Ag2GeSbS4 in Pmn21 / optPBE-vdW / DOS within ~0.4 eV of E_F: 0.134 states/eV per atom
1T-HfTe2 in P-3m1, Zn substituting for Hf, 1 in 9 / HSEsol / DOS within ~0.4 eV of E_F: 0.250 states/eV per atom
Pd5SnSe in P4/mmm, neutral Sn_Pd defect (11-fold site), 28 atoms/cell / HSE06 / DOS within ~0.4 eV of E_F: 0.400 states/eV per atom
ZrIrRhIn in I-4m2, neutral Ir vacancy, 32-atom cell / vdW-DF-C09 / DOS within ~0.4 eV of E_F: 0.374 states/eV per atom
ordered Hf0.5Zr0.5Ni2 in F-43m, neutral V_Zr defect, 24 atoms/cell / optB86b-vdW / DOS within ~0.4 eV of E_F: 0.831 states/eV per atom
TiAl3 in I4/mmm, In substituting for Al (site 3 of 5), 4.17% In / HISS / DOS within ~0.4 eV of E_F: 0.274 states/eV per atom
Ge7Si4C in Cm, neutral H_i defect, 36 atoms/cell / HSE12 / DOS within ~0.4 eV of E_F: 0.082 states/eV per atom
CoPtCu3 in Cm / GGA-PBEsol / DOS within ~0.4 eV of E_F: 0.676 states/eV per atom / spin polarisation of the electronic states near the Fermi level: -47.30 % / VRH shear modulus G: 81.09 GPa / Young's modulus (Voigt–Reuss–Hill average): 214.5 GPa / maximum site-projected spin moment: 1.636 μB / ν (Hill average): 0.323
Ta2WSi2 in P4/mbm, neutral Ta vacancy, 30-atom cell / r2SCAN+SOC / DOS within ~0.4 eV of E_F: 0.466 states/eV per atom
Mn3AuN in Pm-3m, C_N defect, 1 out of 8 / HSE06 (remark: not the ground state) / DOS within ~0.4 eV of E_F: 0.234 states/eV per atom / spin polarisation of the electronic states near the Fermi level: -54.22 % / net spin magnetic moment per cell: 92.26 μB / maximum site-projected spin moment: 3.742 μB
Ta4V3 in P6/mmm / HSEsol / DOS within ~0.4 eV of E_F: 0.703 states/eV per atom
CaAu7 in Fm-3m, neutral Au vacancy (next to 12 Au), 32-atom cell / r2SCAN+SOC / DOS within ~0.4 eV of E_F: 0.336 states/eV per atom
MgIr2O6 in P4_2/mnm, neutral V_Ir defect, 36 atoms/cell / GGA-PBEsol / DOS within ~0.4 eV of E_F: 0.504 states/eV per atom
ZrNiBi in F-43m, Cu substituting for Ni, 1 in 8 / GGA-PBEsol (remark: doubtful: the cell may not be fully relaxed) / DOS within ~0.4 eV of E_F: 0.713 states/eV per atom
NbAu2 in P6/mmm, Ti_Au defect, 1 out of 18 / HISS / DOS within ~0.4 eV of E_F: 0.304 states/eV per atom / spin polarisation of the electronic states near the Fermi level: 12.01 % / maximum site-projected spin moment: 1.296 μB
Pd20Te7 in R-3 / r2SCAN+rVV10 / DOS within ~0.4 eV of E_F: 0.433 states/eV per atom
TaWS4 in R3m / r2SCAN+rVV10 / DOS within ~0.4 eV of E_F: 0.332 states/eV per atom
Ag2CuSbS4 in I-42m, As substituting for S, 1 in 16 / HSE06 / DOS within ~0.4 eV of E_F: 0.112 states/eV per atom
Co2FeSi in Fm-3m, Sn_Si defect, 1 out of 8 / r²SCAN / DOS within ~0.4 eV of E_F: 0.328 states/eV per atom / spin polarisation of the electronic states near the Fermi level: -14.84 % / net spin magnetic moment per cell: 47.9 μB / maximum site-projected spin moment: 3.153 μB
Ba2Mg3Al in R-3m, neutral Mg interstitial, 24-atom cell / LDA / DOS within ~0.4 eV of E_F: 0.723 states/eV per atom
W2RhCo in I4/mmm, Ti_W defect, 1 out of 16 / r²SCAN / DOS within ~0.4 eV of E_F: 0.597 states/eV per atom
HfNb3CN2 in C2, Sb_Nb defect (site 3 of 3), 1 out of 15 / N12 / DOS within ~0.4 eV of E_F: 0.415 states/eV per atom
CoGaSn in F-43m, Cu_Ga defect, 1 out of 8 / r²SCAN / DOS within ~0.4 eV of E_F: 0.666 states/eV per atom
HfN in P6_3/mmc / GGA-PBEsol / DOS within ~0.4 eV of E_F: 0.241 states/eV per atom